Calculated properties

Ti₆ON in P3̄1c was studied in DFT-r2SCAN, where its total magnetic moment per atom equals 0.00 μB per atom. Ba2AlSbS5 in Pnma was studied in r2SCAN+rVV10, where its total magnetic moment per atom equals 0.00 μB per atom.